1. low-density amorphous structure of InGaZnO4 at 5.53 grams per cubic centimetre, Zn atom (neighbours O at 1.94 and 2.02 Å; H at 1.58 Å; nearest metal Ga at 2.72 Å; 1.58 Å from the defect) at an O vacancy with one H 2.3 Å away (charge 0; as H on metal; the missing O was bonded to 1 Ga and 2 Zn; the metals nearest to the vacant site are Ga at 1.6 Å, Zn at 2.0 Å, Zn at 2.7 Å, Ga at 3.0 Å and Ga at 3.7 Å): DFT-r2SCAN (remark: not checked against measurements; a learned potential made the glass; the structure isn't a minimum in HSE06; it may ionize in a larger cell; the isotropic part lacks core polarization; this form is never the stable one in HSE06) Fermi contact term a_iso for ⁶⁷Zn -18.6 MHz, ⁶⁷Zn hyperfine tensor eigenvalue closest to zero -1.0 MHz, zinc-67 principal hyperfine parameter A of intermediate magnitude -24.1 MHz, ⁶⁷Zn hyperfine coupling A_zz (largest-magnitude principal value) -30.6 MHz